Calculated properties

Formula; System; Functional; Remark; Initial-state Zn 1s binding-energy shift (relative to its element's mean in the defect-free film) [eV]; Initial-state Zn 1s binding-energy shift (relative to the same atom without the defect) [eV]
amorphous oxide of Ga and Zn in the atomic ratio 1:5; "Zn atom (bonded to 4 O; 2.81 Å from the defect) at an O vacancy with one H 2.1 Å away (charge -1; as H on metal; the missing O was bonded to 1 Ga and 2 Zn; the metals nearest to the vacant site are Ga at 1.4 Å, Zn at 1.7 Å, Zn at 1.7 Å, Zn at 2.9 Å and Ga at 3.2 Å)"; DFT-r2SCAN; "not checked against measurements; a learned potential made the glass; metals trap two of the electrons, and in HSE06 such forms are almost never as stable as charge +1; without the cell's charged background, about 0.2 eV higher per unit of positive charge; with the core hole its sign may differ"; 0.16; -0.01
amorphous In-Zn oxide (In:Zn = 1:5); "Zn atom (neighbours O at 1.96, 2.00 and 2.04 Å; H at 1.59 Å; nearest metal Zn at 2.72 Å; 1.59 Å from the defect) at an O vacancy with one H 3.5 Å away (charge -1; as H on metal; the missing O was bonded to 1 In and 3 Zn; the metals nearest to the vacant site are In at 1.6 Å, Zn at 1.9 Å, Zn at 2.6 Å, Zn at 2.6 Å and Zn at 3.0 Å)"; DFT-r2SCAN; "not checked against measurements; a learned potential made the glass; metals trap two of the electrons, and in HSE06 such forms are almost never as stable as charge +1; includes a lasting rearrangement of the glass; without the cell's charged background, about 0.2 eV higher per unit of positive charge; with the core hole its sign may differ"; 0.46; 0.40
amorphous oxide of In and Zn in the atomic ratio 1:3; "Zn atom (with a share of the trapped electrons; neighbours O at 1.90, 2.01 and 2.10 Å; nearest metal Zn at 2.49 Å; 4.36 Å from the defect) at interstitial H (charge -1; as a hydroxyl; nearest metals Zn at 2.2 Å, Zn at 2.4 Å, Zn at 2.5 Å, Zn at 2.5 Å and Zn at 2.6 Å)"; DFT-r2SCAN; "not checked against measurements; a learned potential made the glass; it may ionize in a larger cell; metals trap two of the electrons, and in HSE06 such forms are almost never as stable as charge +1; without the cell's charged background, about 0.2 eV higher per unit of positive charge; with the core hole its sign may differ"; 0.67; 0.95
amorphous In-Zn oxide (In:Zn = 1:2); "Zn atom (bonded to 4 O; 3.80 Å from the defect) at interstitial H (charge -1; as H on metal; nearest metals Zn at 1.6 Å, Zn at 1.9 Å, In at 2.2 Å, Zn at 3.0 Å and In at 3.4 Å)"; DFT-r2SCAN; "not checked against measurements; a learned potential made the glass; usually not the lowest form at this charge; without the cell's charged background, about 0.2 eV higher per unit of positive charge; with the core hole its sign may differ"; 0.57; -0.06